{"formula": "clean InP(110)", "case": "In atom (in C2H6In; bonded to 2 C, and to 2 P of the surface) of the adsorbed product of the step InMe3 → InMe2* + Me*, adsorbed at an areal density of 0.68/nm²", "xc": "r2SCAN ΔSCF on r2SCAN+rVV10 geometries", "remark": "its lab check passed, but had no case like this; its calibration, in a metal, may not carry over; the product may have lower forms", "In 3d5/2 binding energy (referenced to the vacuum level of the adsorbate-free surface, calibrated to one measured line) [eV]": 449.36}